Within HSE06 hybrid DFT, neutral antisite selenium on the mercury sublattice in HgZn2SeTe2 (space group #8) (+4.5% biaxial strain in the (10-10) plane of the ordered structure, 24-atom supercell) is found to have a calculated largest spacing between adjacent energy levels near the Fermi level of 1.058 eV and a calculated HOMO-LUMO gap of 1.058 eV.
Cd3S2Se (space group #156) was studied in r2SCAN+rVV10, where its calculated largest spacing between adjacent energy levels near the Fermi level equals 1.049 eV and its calculated HOMO-LUMO gap equals 1.049 eV.